DFT-PBE gives AlY2ScO6 in R3 a c33 of 199.1 GPa, a c44 of 72.08 GPa, a polycrystalline Poisson's ratio ν (Hill average) of 0.305, a polycrystalline longitudinal elastic wave velocity vl of 7.386 km s⁻¹, a speed of sound (shear waves, polycrystal) of 3.912 km s⁻¹ and a Debye characteristic temperature from elastic data of 562.8 K.
TPSS gives BiSbO4 in Cmmm a hole effective mass (harmonic mean over directions) of 0.695 m0.
DFT-PBEsol predicts that BiYSbO4Br in I4/mmm (+1.5% isotropic strain within the (001) plane) has an average volume per atom of 16.6 A^3/atom.
HSE06@PBE gives SiGe5N8 in Pm (-1% strain applied along the [010] axis) a calculated energy band gap of 4.05 eV.